Computed values

When a (100) slab of Ni₃IrB₂ (~11 Å slab cut parallel to {111} of the cubic parent structure, with Rh occupying the outermost Ir sites) is calculated with GGA-PBEsol, the mean NN distance is 2.071 Å, the thickness between the outermost atoms is 9.887 Å and the d_NN between a substituted site and the rest of the film is 2.125 Å.